clean Ru(0001) surface, C atom (in C14H16Ru; bonded to 2 C and Ru, and to Ru of the surface) of reacted Ru(EtCp)2 (split into C14H16Ru (on Ru) and 2 × H (on Ru)), coverage 0.99 per nm² / RPBE ΔSCF on r2SCAN+rVV10 geometries (remark: its lab check passed, but had no case like this; other products may be lower) / binding energy Eb of the carbon 1s level with respect to the Fermi energy after calibration to one experimental line: 284.18 eV
pair of neutral Al and Br atoms in vacuum, lowest electronic state found, head-on collision, by centre-of-mass energy / scalar-relativistic Hartree-Fock (remark: not checked against measurements) / apsis of the collision at 1000 eV: 0.4899 Å / apsis of the collision at 3000 eV: 0.3208 Å
saturated AlN(10-10) with one Al–NH2 bond per topmost Al and one N–H bond per topmost N, band of the bend of NH bonded to three Al (the higher in wavenumber of 2 such; 2 modes per cell) at the reacting site before the step N-H* + HfCl4 → N-HfCl3* + HCl, 0.9 nm² cell / HSE06-D3(BJ) (remark: not checked against measurements) / IR intensity per cell with the field normal to the surface: 0.1 km/mol
a 3-atom Ir cluster on Si(110), with one H on each top Si atom, lowest form found, including any reaction with the surface / r2SCAN+rVV10 (remark: this method missed its lab check; it reacts with the surface, and a lower structure may well be missing) / Eb = [n E_adatom/slab − E_cluster/slab − (n − 1) E_slab]/n: 1.05 eV / excess energy per atom relative to the bulk metal: 1.09 eV / Eb/n relative to isolated gas-phase atoms (positive = bound): 6.49 eV
gaseous Sn(OH)3, name: trihydroxotin / ωB97M-V//ωB97X-D3(BJ) / O 2p character of the orbital vacated on vertical ionization: 38 % / Sn 5s character of the orbital vacated on vertical ionization: 32 % / Sn 5p character of the orbital vacated on vertical ionization: 22 % / weight of the vertical-ionisation hole orbital outside the span of the occupied free-atom shells: 4 % / root-mean-square radius of the orbital emptied on vertical ionisation: 1.8 Å
CHCHCCHCHO* + O* -> CHCHCCHCO* + OH* on Cu (111) / harmonic transition-state theory on RPBE//rev-vdW-DF2 / log10 of the site-normalized forward rate constant in s⁻¹ at unit coverages, 200 °C: 2.3 / log10 of the site-normalized forward rate constant in s⁻¹ at unit coverages, 300 °C: 4.2 / log10 of the site-normalized forward rate constant in s⁻¹ at unit coverages, 400 °C: 5.6 / log10 of the reverse reaction rate per site in s⁻¹ at unit coverages and 300 °C: 2.7
gas-phase dissociative electron attachment e⁻ + WOCl4(SMe2) → WOCl4⁻ + Me2S / ωB97M-V//ωB97X-D3(BJ) (remark: not checked against measurements) / thermochemical reaction threshold ΔE(0 K): -3.11 eV
CH2CC* + O* -> CHCC* + OH* on Ir (211) / harmonic transition-state theory on r2SCAN+rVV10//rev-vdW-DF2 (remark: the same calculation in rev-vdW-DF2 missed its lab check on barriers) / log10 of the site-normalized forward rate constant in s⁻¹ at unit coverages, 200 °C: -8.7 / log10 of the site-normalized forward rate constant in s⁻¹ at unit coverages, 300 °C: -4.9 / log10 of the site-normalized forward rate constant in s⁻¹ at unit coverages, 400 °C: -2.1 / log10 of the reverse reaction rate per site in s⁻¹ at unit coverages and 300 °C: -0.8
a-InGaO (In:Ga = 2:1), O atom (bonded to 3 In; 2.76 Å from the defect) at interstitial H (charge -1; as H on metal; nearest metals In at 1.9 Å, Ga at 2.4 Å, In at 2.6 Å, Ga at 2.9 Å and In at 3.0 Å) / LAK on r2SCAN geometries (remark: such values missed their lab check; a learned potential made the glass; usually not the lowest form at this charge) / ¹⁷O quadrupolar coupling constant C_Q: 3.74 MHz
clean Mo(110) surface, reaction Hf(NMe2)4 → C8H23HfN4* + H* (by C-H scission; Hf(NMe2)4 = tetrakis(dimethylamido)hafnium) at a full inhibitor layer of bis(dimethylamino)dimethylsilane (bound by SiMe2(NMe2)2 → SiC6H17N2* + ½ H2; 2.0 per nm²), less one molecule per cell,, 1.54 nm² cell, gas at 10 Pa / transition-state theory on optB88-vdW//r2SCAN+rVV10 (remark: not checked against measurements; an unconfirmed saddle; the inhibitors move aside, over an unknown barrier; with estimated vibrations) / Arrhenius activation energy of the reaction from the adsorbed state at 250 °C: 0.72 eV / log10 of the forward rate constant from the adsorbed state (s⁻¹) at 250 °C: 6.2 / log10 of the backward rate constant (s⁻¹) at 250 °C: 2.0 / base-10 logarithm of the reactive sticking coefficient, 250 °C: -3.4
threefold-coordinated Si atom bonded to two Ge and one O close to the interface between a HfO2/SiO2 bilayer and Si0.75Ge0.25(001) epitaxially strained to Si, 0.4 Å into the Si0.75Ge0.25 from interface 4, the lower (001) face of Si0.75Ge0.25 against SiO2, total charge 0, reaction: Si-F + H2O → Si-OH + HF / r2SCAN+rVV10 + transition-state theory with a kT/h prefactor (remark: one path at one site in one model; not checked against measurements) / log10 of the forward rate constant (s⁻¹) from the ZPE-corrected barrier at 125 °C: -17.1 / log10 of the forward rate constant (s⁻¹) from the ZPE-corrected barrier at 400 °C: -4.6 / log10(k_reverse [s⁻¹]) at 125 °C, incl. ZPE: 8.9 / log10(k_reverse [s⁻¹]) at 400 °C, incl. ZPE: 10.8
α-quartz SiO2 [P3221, trigonal], Si_i defect, net spin 0 μB at charge +4 and 1 μB at charge +3, in a metastable form at charge +3 / HISS (remark: one charge is never the lowest (negative U); an unsure charge correction; such values missed their lab check) / vertical optical ionization energy, electron to the conduction band, initial charge state +3: 8.84 eV / vertical photoluminescence energy for hole capture at charge +3: 0.14 eV
hydroxyl-covered (0001) face of alpha-Al2O3 bearing 15.3 bridged OH groups per square nanometre, F atom (bonded to W) of intact adsorbed WF6, coverage 0.73 per nm² / r2SCAN ΔSCF on r2SCAN+rVV10 geometries (remark: not checked against measurements; a bond of the surface opens; less sure, as electrons probably drifted into a level that the hole pulls down) / F 1s CLS vs. W-bonded F in gas-phase WF6: -3.40 eV / F 1s core-level shift minus its initial-state part, relative to F bonded to W in gas-phase WF6: -1.30 eV
bare anatase TiO2(101) slab, etch step COF2(g) → COF (on 1 O and 1 Ti) + F (on 1 Ti) (COF2 breaking its C-F bond), 1.16 nm² cell / r2SCAN+rVV10 (remark: the saddle covers only a later part of the step) / zero-point vibrational energy (ZPVE) correction to the barrier height from the adsorbed state: -0.02 eV / ΔE_ZPE of the transition state vs. separated reactants: 0.02 eV
gaseous GeBrI3⁻, doublet, anion of: bromotriiodogermane / ωB97X-D3(BJ) / Hirshfeld atomic charge of Ge: 0.13 e / Hirshfeld atomic charge of Br: -0.26 e / lowest Hirshfeld partial charge on any I atom: -0.30 e / most positive I net atomic charge by Hirshfeld partitioning: -0.29 e / Hirshfeld spin density on Ge: 0.19 / Hirshfeld spin density on Br: 0.08
wurtzite GaN doped with 8.33% Sc on the cation sites, (0001) film at 0% biaxial strain, one quasi-random Ga44Sc4N48 cell, single domain / r2SCAN+rVV10 (remark: this method missed its lab check) / effective thin-film piezoelectric coefficient d33,f (substrate-clamped, along the surface normal): 2.80 pm/V
monoclinic (P21/c) ZrO2 with Ba on 3.12% of the cation sites and Nb on 6.25% of the cation sites, stress-free, one quasi-random Zr29Nb2BaO64 cell / PBEsol (remark: not checked against measurements) / theoretical VBM–CBM gap (counting any defect levels): 2.85 eV
clean TiN(100), reaction CH3S* → CH3* + S* at a full inhibitor layer of methanethiol (bound by MeSH → CH3S* + ½ H2; 6.2 per nm²), 1.78 nm² cell / rev-vdW-DF2//r2SCAN+rVV10 (remark: r2SCAN+rVV10 missed its lab check on layers' densities and losses) / energy barrier: 1.80 eV
Si0.5Ge0.5(100) (2×1) reconstruction with one H on each atom of the dimers, etch step (*Ge)(*GeH)(*Si)SiH + HF(g) → (*Ge)(*GeH)(*Si)SiF + H2(g) (HF replacing H), at a site where one Si atom starts bonded to H at 1.49, Si at 2.36, Ge at 2.40, Ge at 2.45 Å, 1.22 nm² cell / transition-state theory on HSE06-D3(BJ)//r2SCAN+rVV10 (remark: r2SCAN+rVV10 missed its lab check on barriers; one random arrangement of the alloy) / log10 of the reaction rate per free site (s⁻¹) from the gas at 1 Torr and 25 °C: -16.8 / log10 of the reaction rate per free site (s⁻¹) from the gas at 1 Torr and 250 °C: -8.2 / log10 of the reaction rate per free site (s⁻¹) from the gas at 1 Torr and 600 °C: -3.5 / log10 of the rate constant (s⁻¹) from the adsorbed state at 25 °C: -10.6 / log10 of the rate constant (s⁻¹) from the adsorbed state at 250 °C: -0.8
BN [F-43m, cubic], W_B defect, charge +1, 2 unpaired electrons, no free-carrier scattering, 1e20 defects/cm³ / PBEsol (partly with r2SCAN force constants) + T-matrix and Boltzmann transport (remark: the same calculation in r2SCAN missed its lab check on dopants that give free carriers; the defect's scattering is probably a little low; leaves out scattering by the defect's spin or reorientation; from a small supercell, whose images affect the defect strongly) / defect contribution to the mean phonon scattering rate at 3 THz: 750 ns⁻¹ / defect contribution to the mean phonon scattering rate at 4 THz: 99 ns⁻¹ / defect contribution to the mean phonon scattering rate at 6 THz: 32 ns⁻¹ / defect contribution to the mean phonon scattering rate at 8 THz: 40 ns⁻¹ / defect contribution to the mean phonon scattering rate at 12 THz: 89 ns⁻¹ / defect contribution to the mean phonon scattering rate at 16 THz: 120 ns⁻¹
amorphous In-Ga-Zn oxide (In:Ga:Zn = 1:1:4), O atom (bonded to 1 Ga and 3 Zn; 3.57 Å from the defect) at an O vacancy (charge +2; the missing O was bonded to 1 Ga and 3 Zn; nearest metals Zn at 1.8 Å, Zn at 2.3 Å, Zn at 2.3 Å, Ga at 2.3 Å and Ga at 3.2 Å) / HSE06 on r2SCAN geometries (remark: such values missed their lab check; a learned potential made the glass; includes a lasting rearrangement of the glass) / ¹⁷O quadrupolar coupling constant C_Q: 1.19 MHz
gaseous AlH(CH3)Cl, 10 Pa in 100 Pa of N2 / unimolecular rate theory on CCSD(T)//PBE0-D3(BJ) (remark: the same calculation in ωB97M-V missed its lab check on main-group rates) / base-10 logarithm of the total one-step unimolecular dissociation rate in s⁻¹ at 100 °C: -28.9 / base-10 logarithm of the total one-step unimolecular dissociation rate in s⁻¹ at 200 °C: -19.9 / base-10 logarithm of the total one-step unimolecular dissociation rate in s⁻¹ at 300 °C: -13.9 / base-10 logarithm of the total one-step unimolecular dissociation rate in s⁻¹ at 400 °C: -9.7 / T_dec (total one-step unimolecular decomposition rate = 0.01 s⁻¹): 720 °C
W2C [P-31m, trigonal], Co dissolved, rich limits set by the pure elements or spontaneous vacancies, ignoring other compounds / PBEsol on r2SCAN geometries (remark: not checked against measurements) / equilibrium interstitial diffusion activation energy Q in the W-rich limit, measured from its lowest-energy site: 3.85 eV / equilibrium interstitial diffusion activation energy Q in the C-rich limit, measured from its lowest-energy site: 3.95 eV
amorphous indium gallium zinc oxide with an atomic ratio of In:Ga:Zn = 3:1:2, O atom (bonded to 4 In; 3.47 Å from the defect) at interstitial H (charge +1; as a hydroxyl; nearest metals Zn at 2.2 Å, Ga at 2.5 Å, In at 2.6 Å, In at 2.9 Å and In at 2.9 Å) / HSE06 on r2SCAN geometries (remark: such values missed their lab check; a learned potential made the glass) / ¹⁷O quadrupolar coupling constant C_Q: -2.58 MHz
ZrO2:Sr (3.12 cat%) in the monoclinic P21/c phase with compensating V_O on 1.56% of sites, clamped to the polar phase's (111) plane at +1% biaxial strain, in its own lowest orientation, one quasi-random Zr31SrO63 cell / r2SCAN+rVV10 / mean Born dynamical charge of Sr: 2.70 e / mean Born dynamical charge of Zr: 5.29 e / mean Born dynamical charge of O: -2.65 e
amorphous porous organosilicate (SiCOH) with a 2:3 molar ratio of methyl groups to silicon (Si27C18O45H54 structural model), reaction Si-O + H2O → Si-OH + H-O of one molecule with one Si-O bond, at one 1.61 Å bond picked for a low transition state, with the attacked Si bonded to 4 O, and the leaving O to 2 Si at an angle of 148° to the bond, in the product / r2SCAN+rVV10 (remark: the glass is a bond-switching model) / internuclear distance r between the attacked silicon and the leaving oxygen: 3.06 Å / Si···O separation of the attacked centre and the guest molecule's O: 1.62 Å / separation of the migrating hydrogen from the molecule-derived oxygen: 3.06 Å / distance of the transferred hydrogen atom from the leaving oxygen atom: 0.98 Å
NiAl [Pm-3m, cubic], B_Ni defect / r2SCAN + defect scattering theory (remark: not checked against measurements) / specific residual resistivity (dilute limit): 5.15 μΩ cm per at.%
low-density a-InGaZnO4 model with ρ = 5.24 g·cm⁻³, O atom (of a hydroxyl; neighbours In at 2.14 Å (which has 5 O), In at 2.16 Å (5 O), Zn at 2.26 Å (5 O); H at 0.984 Å; 0.98 Å from the defect) at interstitial H (charge +1; as a hydroxyl; nearest metals In at 2.6 Å, Zn at 2.6 Å, Ga at 2.7 Å, In at 2.8 Å and Zn at 2.8 Å) / r2SCAN (remark: not checked against measurements; a learned potential made the glass; without the cell's charged background, about 0.2 eV higher per unit of positive charge; with the core hole its sign may differ) / O 1s binding energy shift in the initial-state approximation, relative to the O mean in the pristine film: 1.19 eV / O 1s binding energy shift in the initial-state approximation, relative to the same atom without the defect: 1.66 eV
c-In2O3, H_i defect, charge +1, C1 symmetry, local vibrational mode: the 2nd highest of 4, a bend or wag of H across its bond to O / RPBE at r2SCAN's lattice / harmonic frequency ω: 1018 cm-1
reaction MoCpN* → Mo(Cp)* + N* on Mo/N-terminated β-Mo2N(001) / r2SCAN+rVV10//rev-vdW-DF2 (remark: this method puts whole depositions too far uphill) / reaction energy for separately adsorbed reactants and products: 0.11 eV
the gas-phase dissociative electron attachment e⁻ + MoHF → MoF + H⁻ / ωB97M-V//ωB97X-D3(BJ) (remark: not checked against measurements) / thermochemical reaction threshold ΔE(0 K): 1.83 eV
a-GaZnO (Ga:Zn = 1:2), O atom (bonded to 1 Ga and 3 Zn; 3.62 Å from the defect) at an O vacancy (charge +2; the missing O was bonded to 4 Zn; nearest metals Zn at 2.2 Å, Zn at 2.6 Å, Zn at 3.0 Å, Ga at 3.1 Å and Zn at 3.2 Å) / HSE06 on r2SCAN geometries (remark: such values missed their lab check; a learned potential made the glass) / ¹⁷O quadrupolar coupling constant C_Q: 2.11 MHz